Computed values

Formula	Symmetry	Method	Formation energy [eV/atom]
InGa2AlAs4	I-42m	r²SCAN+rVV10	-0.45
orthorhombic CsYCdSe$_{3}$ (cesium yttrium cadmium selenide)	Cmcm, #63	r²SCAN+rVV10	-1.61
cubic MgNi$_{3}$N (magnesium nickel nitride)	Pm$\bar{3}$m, #221	DFT-r2SCAN	-0.20
orthorhombic NaLaHf$_{2}$O$_{6}$ (sodium lanthanum hafnium oxide)	Pmn2$_{1}$, #31	DFT-r2SCAN	-3.52
orthorhombic Pm$_{2}$Zr$_{2}$O$_{7}$ (promethium zirconium oxide)	Ama2, #40	DFT-r2SCAN	-3.76
monoclinic NaNi$_{2}$CoO$_{4}$ (sodium nickel cobalt oxide)	P2/m, #10	r²SCAN+U+rVV10	-1.31
hexagonal Ra$_{3}$Pd$_{2}$ intermetallic	P6$_{3}$/mmc, #194	DFT-r2SCAN	-0.40
tetragonal Sr$_{2}$HfGeO$_{6}$	I4$_{1}$/amd, #141	DFT-PBEsol	-2.87
CuAlF6	R-3	DFT-r2SCAN	-2.73
CsTa28Nb16Bi8	Amm2	DFT-r2SCAN	-0.03
Rb2Pt2CuAg	C2/m	DFT-r2SCAN	0.40
orthorhombic Si$_{2}$H$_{2}$S$_{3}$	Pnma, #62	HSE06+D3	-0.46
orthorhombic Cs$_{2}$TlBiS$_{3}$ (cesium thallium bismuth sulfide)	Pnma, #62	r²SCAN+rVV10	-0.85
triclinic AgSc$_{3}$S$_{4}$Cl$_{2}$	P1, #1	DFT-r2SCAN	-1.94
triclinic Ba$_{3}$O(TeO$_{3}$)$_{2}$	P$\bar{1}$, #2	DFT-r2SCAN	-2.19
tetragonal KSrTiTaN$_{4}$	P4/nmm, #129	DFT-r2SCAN	-1.31